DFT results

When HfTi4Rh5 (space group P4/mmm) is calculated with r2SCAN meta-GGA, the wavelength (dip in reflectance) is 520 nm and the reflectance (dip in reflectance) is 42 %.

We ran r2SCAN+rVV10 on La5RhSe4 (space group I4/mmm) and found that its wavelength (dip in reflectance) is 560 nm and its reflectance (dip in reflectance) is 22 %.

When LaPd2Bi (space group P63/mmc) is calculated with r2SCAN meta-GGA, the wavelength (dip in reflectance) is 620 nm and the reflectance (dip in reflectance) is 27 %.

We ran r2SCAN meta-GGA on LaCo2Al9 (space group I41/amd) and found that its wavelength (dip in reflectance) is 420 nm and its reflectance (dip in reflectance) is 54 %.

When LaMnCo2 (space group R-3m) is calculated with r2SCAN meta-GGA, the wavelength (dip in reflectance) is 410 nm and the reflectance (dip in reflectance) is 43 %.

We ran r2SCAN+rVV10 on Y4GeSb2Se (space group P2/m) and found that its wavelength (dip in reflectance) is 440 nm and its reflectance (dip in reflectance) is 34 %.

We ran r2SCAN meta-GGA on Y3Cu8In (space group R3m) and found that its wavelength (dip in reflectance) is 540 nm and its reflectance (dip in reflectance) is 54 %.

When Ca4Au3In (space group Pmmm) is calculated with r2SCAN meta-GGA, the wavelength (dip in reflectance) is 430 nm and the reflectance (dip in reflectance) is 35 %.

When Ti4Ta2NbMo2 (space group P-1) is calculated with r2SCAN meta-GGA, the wavelength (dip in reflectance) is 510 nm and the reflectance (dip in reflectance) is 50 %.

When YAgPb (space group P-62m) is calculated with r2SCAN meta-GGA, the wavelength (dip in reflectance) is 670 nm and the reflectance (dip in reflectance) is 49 %.

We ran r2SCAN meta-GGA on K2Mg5In3 (space group I4/mmm) and found that its wavelength (dip in reflectance) is 540 nm and its reflectance (dip in reflectance) is 60 %.

We ran r2SCAN meta-GGA on WCo8 (space group I4/mmm) and found that its wavelength (dip in reflectance) is 480 nm and its reflectance (dip in reflectance) is 59 %.